one H sitting in an O vacancy of amorphous In-Sn oxide having In:Sn = 9:1 by HISS (remark: a learned potential made the glass; not checked against measurements; leaves out levels buried in the valence band; some of its traps are shallow in r2SCAN, and may ionise in a larger cell) => standard deviation over sites of the occupied Kohn-Sham defect level, charge -1 0.34 eV